Simulation summary

Formula  Space group  System  Functional  Strain energy per atom [meV/atom]  Average in-plane stress (tensile positive) [GPa]
RuCo3Si4  R3  +3% biaxial strain in the (0001) plane  MACE-MPA-0 (machine-learned potential)  24.00  10.67
silicon dicarbide  P-3m1  -1% biaxial strain in the (0001) plane  non-SCC DFTB (tight binding)  3.509  -6.149